We ran the study of adsorption in HSE06+D4 (starting from r2SCAN's structures) on the Cu<sub>2</sub>PS<sub>4</sub>(103) surface (space group I-4) and found that its adsorption energy of S by HSE06+D4 is -0.46 eV.
When the LaIr<sub>4</sub>B<sub>4</sub>(001) surface (space group P4<sub>2</sub>/n) is calculated with the study of adsorption in HSE06+D4 (starting from r2SCAN's structures), the adsorption energy of S by HSE06+D4 is -2.88 eV.
When the Tb<sub>2</sub>Cu<sub>3</sub>Ga<sub>5</sub>(103) surface (space group P-4m2) is calculated with the study of adsorption in HSE06+D4 (starting from r2SCAN's structures) (remark: on one of two sides that nearly tie), the adsorption energy of S by HSE06+D4 is -2.35 eV.
We ran the study of adsorption in HSE06+D4 (starting from r2SCAN+rVV10's structures) on the Sr<sub>3</sub>AlSb<sub>3</sub>(001) surface (space group Cmce) and found that its adsorption energy of S by HSE06+D4 is -1.28 eV.
We ran the study of adsorption in HSE06+D4 (starting from r2SCAN+rVV10's structures) on the In<sub>2</sub>ZrSe<sub>3</sub>(100) surface (space group P2<sub>1</sub>/m) and found that its adsorption energy of S by HSE06+D4 is 0.04 eV.
We ran the study of adsorption in HSE06+D4 (starting from r2SCAN's structures) on the SrCu<sub>4</sub>Ag(010) surface (space group Cmmm) and found that its adsorption energy of S by HSE06+D4 is -2.31 eV.
When the Nd<sub>2</sub>Cu<sub>3</sub>Ga<sub>5</sub>(103) surface (space group P-4m2) is calculated with the study of adsorption in HSE06+D4 (starting from r2SCAN's structures) (remark: on one of two sides that nearly tie), the adsorption energy of S by HSE06+D4 is -2.29 eV.
When the (110) surface of TbCu4Ag (space group F-43m) is calculated with the study of adsorption in HSE06+D4 (starting from r2SCAN's structures), the adsorption energy of S by HSE06+D4 is -2.78 eV.
When the Ga<sub>27</sub>As<sub>25</sub>N<sub>2</sub>(-111) surface (space group P1) is calculated with the study of adsorption in HSE06+D4 (starting from r2SCAN's structures) (remark: on one of two sides that nearly tie), the adsorption energy of S by HSE06+D4 is -0.23 eV.
We ran the study of adsorption in HSE06+D4 (starting from r2SCAN's structures) on the IrPdB(101) surface (space group Fdd2) (remark: on one of two sides that nearly tie) and found that its adsorption energy of S by HSE06+D4 is -2.15 eV.
When the Cu<sub>3</sub>Ga(0001) surface (space group P6<sub>3</sub>/mmc) is calculated with the study of adsorption in HSE06+D4 (starting from r2SCAN's structures), the adsorption energy of S by HSE06+D4 is -1.14 eV.
We ran the study of adsorption in HSE06+D4 (starting from r2SCAN's structures) on the Hf<sub>3</sub>NiGe<sub>3</sub>(001) surface (space group C2/m) and found that its adsorption energy of S by HSE06+D4 is -2.42 eV.